DFT results

formula & case & theory & remark & C$_{44}$ [GPa] & C$_{55}$ [GPa] & C$_{66}$ [GPa] \\
\hline
polar orthorhombic Hf$_{0.5}$Zr$_{0.5}$O$_{2}$ (space group 29) with cation-site Ba at 3.12% and compensating O vacancies on 1.56% of the O sublattice & (111) thin film under -2% epitaxial strain, equal biaxial, one Zr$_{16}$Hf$_{15}$BaO$_{63}$ SQS supercell, single-domain, Cartesian 1 along the longest lattice vector of the polar cell, 3 along +P with fluorite as the zero of polarization & r2SCAN & not checked against measurements & 90 & 90 & 123 \\